Calculated properties

Zn6SSe2Te3 in Pm by PET-OMAD-S (machine-learned potential) -> volume per atom 24.5 Å3/atom
LiNbPt2 in P4/mmm by DFT-PBEsol -> bulk modulus B 153 GPa
Co5V4Sb5 in I-4 by WC -> theoretical lowest direct band-gap energy E_dir 0.894 eV
GaMo4Te4Se4 in F-43m, -0.75% (001) biaxial strain by hybrid DFT (HSE06) -> highest spin magnetic moment among all atomic sites 0.237 μB